Computed values

HSE06 run on 3C-silicon carbide [No. 216], interstitial nitrogen (N_{i}), 3C polytype, charge +2, spin 1/2, about C2v symmetry, nucleus: N with 1 C at 1.26 Å and 2 Si at 1.85 Å, part of the defect and with the most spin finished: principal ¹⁴N hyperfine value (smallest in size) = -5.44 MHz, principal ¹⁴N hyperfine value (middle in size) = -6.52 MHz, principal ¹⁴N hyperfine value (largest in size) = 78.6 MHz, core-polarization part of the isotropic ¹⁴N hyperfine coupling = -28.8 MHz
r2SCAN+rVV10 run on XeF2 on the siloxane-terminated α-quartz SiO2(0001) surface, adsorbed without dissociation, 0.70/nm² finished: shortest nonbonded distance from adsorbate Xe to surface O = 3.35 Å, largest change in Xe-F bond length on adsorption = 0.006 Å
rev-vdW-DF2//r2SCAN+rVV10 run on Si(100)-(2×1), with one OH and one H on each dimer, and every OH on the same side of the row, after replacing 2.5 OH per nm² by F, removal of one surface atom as SiF(g), 1.18 nm² cell (remark: not checked against measurements; an upper bound) finished: removal energy (at the easiest site found, with any ligands taken from the surface) = 5.64 eV
PBE0-D3(BJ)/SMD//B3LYP-D4 run on wet-chemical oxidation of SiGe by aqueous peracetic acid as modeled at the Si-H bond of the SiH2(GeH3)-H cluster, 3 additional explicit water molecules, 1 M etchant, stepwise oxidation (remark: this method missed its lab check) finished: Gibbs energy of the reactant complex relative to the separated reactants (25 °C) = 23.3 kJ/mol, Gibbs energy of the intermediate relative to the separated reactants (adduct, 25 °C) = 83.5 kJ/mol, Gibbs energy of the second transition state relative to the separated reactants (H-O forms, Si-H breaks, O-O breaks and H transfer, 25 °C) = 115.8 kJ/mol, Gibbs energy of the product complex relative to the separated reactants (25 °C) = -392.6 kJ/mol
one-shot HSE06 on r2SCAN+rVV10 orbitals and geometries run on isolated slab with 5 metal-atom layers built from bulk ferroelectric Pca21 ZrO2 in the (111) orientation, bulk P along [001], H2O surface density of 1 per 46 Å² on each of the two faces (remark: not checked against measurements; it may have no barrier to the lower form; sensitive to the arrangement of H; only metastable) finished: change in ionisation energy from the bare film (from the bulk band edge, mean of both faces) = -0.21 eV
r²SCAN run on In-Ga-Zn oxide (amorphous, 3:1:1 metal atomic ratio), O atom (neighbours In at 2.09 Å (which has 4 O), In at 2.21 Å (6 O), In at 2.26 Å (6 O), In at 2.27 Å (4 O); 2.47 Å from the defect) at an O vacancy (charge +1; the missing O was bonded to 2 In and 2 Zn; nearest metals Zn at 1.7 Å, In at 2.1 Å, Zn at 2.3 Å, In at 2.4 Å and In at 3.8 Å) (remark: a learned potential made the glass; it may ionize in a larger cell; this form is never the stable one in HSE06) finished: net s spin on the atom (in its PAW sphere) = 0.009 electrons, net p spin on the atom (in its PAW sphere) = 0.063 electrons
HSE06-D3(BJ)//r2SCAN+rVV10 run on hydroxylated monoclinic-phase HfO2 (-111), OH site density 2.3 per nm² terminal plus 2.3 per nm² bridging, reaction O-H* + O-MoO2Cl* → (O)2MoO2* + HCl (later ligand exchange; following O-H* + MoO2Cl2 → O-MoO2Cl* + HCl; the grafted Mo is bonded to two O of the surface), 1.31 nm² slab cell (remark: r2SCAN+rVV10 missed its lab check on barriers; a higher saddle may lie on the way; a lower path may exist; the saddle may be that of another motion) finished: activation barrier = 3.22 eV, reverse barrier (from an intermediate) = 0.39 eV
RPBE on rescaled r2SCAN geometries run on titanium aluminide (TiAl) [No. 123], free-standing wire, 0.47 nm across and running along [110],, indices of the four-atom cell, 3 atoms per repeat, as Al2Ti, 300 K, current along the wire (remark: not checked against measurements; the relaxation wasn't fully converged) finished: ballistic conductance = 2.68 G₀, ballistic conductance per cross-sectional area = 1.18 ×10¹⁵ S/m², ratio to the bulk's ballistic conductance per area = 1.41, ratio to the bulk's conductivity (at the same constant relaxation time) = 1.72, share of the ballistic conductance in the majority spin channel = 62 %
rev-vdW-DF2 run on I2 adsorbed on the Ni/Si termination of NiSi(111) (remark: this method missed its lab check; some starts fell apart, so it may be short-lived) finished: adsorption energy (negative if bound) = -1.00 eV, formation energy (against HI(g) and H2(g)) = -0.98 eV
HSE06+D3(BJ)//r2SCAN+rVV10 run on a single Co adatom on monolayer MoSe2, unreacted with the surface (remark: the same calculation in r2SCAN+rVV10 missed its lab check) finished: binding energy against the free atom (positive if bound) = 1.21 eV
PBE0-D3(BJ)//ωB97X-D3(BJ) run on the gas-phase dissociation AlMe(OAc) → Al(OAc) + CH3 (remark: not checked against measurements) finished: bond dissociation energy at 0 K = 1.97 eV
optB88-vdW//rev-vdW-DF2 run on step in which adsorbed CH3CH and adsorbed O react to give adsorbed CH2CH and adsorbed OH on Mo(110) (remark: the same calculation in rev-vdW-DF2 missed its lab check) finished: activation barrier from the separately adsorbed reactants = 1.36 eV
r2SCAN ΔSCF on r2SCAN+rVV10 geometries run on bare (0001) surface of α-Al2O3, C atom (in C4H12NSi; bonded to 3 H and C; one of 2 alike) of reacted SiH3(NEt2) (split into C4H12NSi (on Al and O) and H (on Al)), 0.73 nm⁻² coverage (remark: its lab check passed, but had no case like this; other products may be lower) finished: core-level C 1s binding energy (from the vacuum level of the adsorbate-free surface, calibrated to one measured line) = 290.01 eV
r²SCAN run on palladium monosilicide (PdSi) [No. 62], interstitial carbon (C_{i}) (remark: not checked against measurements) finished: formation energy relative to that of C's most stable site (extreme Pd-rich limit, where a native defect costs no energy) = 0.11 eV, formation energy relative to that of C's most stable site (extreme Si-rich limit, where a native defect costs no energy) = 1.63 eV, formation energy relative to that of C's most stable site (chemical potentials midway between their two extremes) = 0.87 eV
DD-RSH-CAM run on zinc-blende AlAs [F-43m], vanadium (V, which isn't a vacancy) on Al's site (remark: this method missed its lab check on levels) finished: zero phonon line (hole capture at charge -1) = 1.55 eV, relaxation energy (hole capture at charge -1) = 0.24 eV, mean phonon energy (hole capture at charge -1) = 34 meV, lower bound on the Huang Rhys factor (hole capture at charge -1) = 7.2, classical barrier to nonradiative capture (hole capture at charge -1) = 1.77 eV, emission peak if radiative (hole capture at charge -1) = 1.31 eV
ωB97M-V//ωB97X-D3(BJ) run on gaseous Rh(EtCp)(CO), name: carbonyl(ethylcyclopentadienyl)rhodium (remark: a ground state's spin is unsure) finished: Rh 4d share of the orbital emptied by vertical ionization = 50 %, C 2p share of the orbital emptied by vertical ionization = 43 %, O 2p share of the orbital emptied by vertical ionization = 4 %, root-mean-square radius of the orbital emptied by vertical ionization = 1.8 Å
PBE0-D3(BJ) run on gaseous In(dmp)3, dmp: 3-dimethylaminopropyl finished: shortest In-C distance (centre to ligand) = 2.195 Å, longest In-C distance (centre to ligand) = 2.213 Å, shortest In-N distance (centre to ligand) = 2.575 Å, longest In-N distance (centre to ligand) = 3.589 Å, intrinsic atomic orbital charge on the central In = 0.77 e, Bader charge on the central In = 1.30 e
harmonic transition-state theory on rev-vdW-DF2 run on loss of one H atom from adsorbed CH2CCH2 to the Ir(211) surface, leaving CH2CCH* and H* (remark: this method missed its lab check on barriers) finished: log10 of the forward rate constant in s⁻¹ (200 °C) = 8.1, log10 of the forward rate constant in s⁻¹ (300 °C) = 8.9, log10 of the forward rate constant in s⁻¹ (400 °C) = 9.5, log10 of the backward rate constant in s⁻¹ (300 °C, per site at unit coverages) = 3.8, log10 of the reaction probability per collision from the gas (300 °C) = 0.0
ωB97M-V//r2SCAN+rVV10 run on (01-12) face of α-AlF3 after addition of one AlF3 formula unit, ligand transfer F* + SiCl(CH3)3 → Cl* + SiF(CH3)3, which hands Cl to the added Al atom (originally bonded to 5 F), lateral cell area of 1.92 nm² (remark: not checked against measurements) finished: adsorption energy before reaction (negative if bound) = -1.13 eV, reaction energy (from the separated reactants to the separated products) = -0.09 eV, reaction energy (from the separated reactants to the adsorbed products, before desorption) = -0.74 eV, desorption energy of the gaseous product = 0.65 eV
LAK ΔSCF on r2SCAN geometries run on monoclinic ZrO2(010) between TiN(001) electrodes with 5.5 more O per nm², O atom (bonded to 1 H at 0.97 Å, 1 Ti at 2.06 Å and 1 Zr at 2.12 Å; bonded to the added H; 1.9 Å into the monoclinic ZrO2(010) from the electrode's outer plane) at interstitial H (2.0 Å into the monoclinic ZrO2(010) from the electrode's outer plane) in a stack (remark: atoms' shifts narrowly missed their lab check; one small model of the interface; the oxide's binding energies are probably too high) finished: core-level O 1s binding energy (from the Fermi level, calibrated to one measured line) = 531.87 eV
scalar-relativistic r2SCAN run on isolated neutral Ga–Hf atom pair, lowest electronic state identified finished: energy of the next electron configuration found above the lowest (2 Å apart) = 0.13 eV, energy of the next electron configuration found above the lowest (2.2 Å apart) = 0.01 eV, energy of the next electron configuration found above the lowest (2.4 Å apart) = 0.03 eV
PW6B95-D3(BJ)//ωB97X-D3(BJ) run on the product complex of the gas-phase ligand exchange SiH2Cl2 + Al(N(CH3)2)3 → SiHCl2N(CH3)2 + AlH(N(CH3)2)2, singlet (remark: not checked against measurements) finished: enthalpy at 298 K relative to the separated reactants = -91.5 kJ/mol
PBEsol run on clean Si0.75Ge0.25(001)-2×1, band of the antisymmetric Si-Cl stretch of Cl bonded to Si (one mode per cell) at the reacting site after the step SiH2Cl2(g) → SiHCl2* + H* (at the two atoms of one dimer (bare Si and bare Si)), lateral cell size 2.4 nm² (remark: not checked against measurements; the product may have lower forms) finished: infrared intensity (per cell, field normal to the surface) = 0.4 km/mol
PBEsol run on Si vacancy on the Si termination of B20-phase RhSi(110), ideal surface with the energetically preferred termination (remark: the same calculation in r2SCAN missed its lab check on pure metals' adatoms; a lower path may exist) finished: migration barrier (across [001]) = 2.23 eV, activation energy of diffusion, formation plus migration (across [001], stoichiometric crystal at 300 °C) = 2.91 eV
r²SCAN run on silicon nitride (Si3N4) [No. 176], β-Si3N4 type, (11-20) biaxial tension with equal in-plane strains, zero stress along the plane normal (remark: past the peak, where the crystal may have given way; past the first instability in r2SCAN) finished: strain energy (at 21% biaxial strain) = 938.6 meV/atom
r2SCAN + Boltzmann transport with a constant mean free path run on Al2Li3 [No. 166], r2SCAN lattice parameters and atomic positions (remark: not checked against measurements) finished: transverse orbital magnetoresistance Δρ/ρ (averaged over three axes, with field times mean free path at 100 T nm) = 0.92 %, transverse orbital magnetoresistance Δρ/ρ (averaged over three axes, with field times mean free path at 1000 T nm) = 19 %, longitudinal orbital magnetoresistance Δρ/ρ (averaged over three axes, with field times mean free path at 100 T nm) = 0.38 %, longitudinal orbital magnetoresistance Δρ/ρ (averaged over three axes, with field times mean free path at 1000 T nm) = 13 %
RPBE run on ZrN [Fm-3m], in shear on (111) along [11-2], other stresses relaxed finished: true shear stress (at 1.4% shear strain) = 2.19 GPa, true shear stress (at 3.5% shear strain) = 5.56 GPa, true shear stress (at 7% shear strain) = 11.2 GPa, true shear stress (at 10.5% shear strain) = 16.5 GPa, true shear stress (at 14% shear strain) = 21.3 GPa, true shear stress (at 17.5% shear strain) = 25.3 GPa
PBE0-D3(BJ)//ωB97X-D3(BJ) run on gas-phase dissociative ionization e⁻ + 1,3,5-C6H3F3 → C6H3F2⁺ (SMILES Fc1c[c]cc(F)c1) + F + 2 e⁻, parent molecule: 1,3,5-trifluorobenzene finished: thermochemical threshold energy at 0 K = 14.31 eV
rev-vdW-DF2 with HSE06 band edges run on cubic indium arsenide [No. 216], antimony substituting for arsenic (SbAs), chemical potentials referenced to the elemental phases (remark: not checked against measurements) finished: formation energy with Fermi level in mid gap = 0.56 eV, most stable charge with Fermi level in mid gap = 0.00 e
CCSD(T)//ωB97X-D3(BJ) run on dissociative (e,2e) reaction of gas-phase CCl2I leading to neutral CClI and the Cl⁺ ion (remark: not checked against measurements) finished: thermochemical threshold energy at 0 K = 15.80 eV
HSE06 on r2SCAN geometries run on In-Ga-Zn oxide (amorphous, 5:1:6 metal atomic ratio), H atom (neighbours In at 1.86 Å (which has 5 O), Zn at 1.87 Å (4 O); nearest O at 2.33 and 2.53 Å) at interstitial H (charge -1; as H on metal; nearest metals In at 1.9 Å, Zn at 1.9 Å, Zn at 2.4 Å, In at 2.5 Å and Ga at 3.2 Å) (remark: such values missed their lab check, which had only other elements; a learned potential made the glass; usually not the lowest form at this charge) finished: quadrupole coupling C_Q of ²H = 0.053 MHz, field-gradient asymmetry η = 0.18
r²SCAN run on magnesium oxide (MgO) [No. 225], tensile axis ∥ [111], all other σij = 0 (remark: past the first instability in r2SCAN) finished: transverse strain (along [1-10], at 47.5% tensile strain) = 3.8 %, transverse strain (along [1-10], at 50% tensile strain) = 4.2 %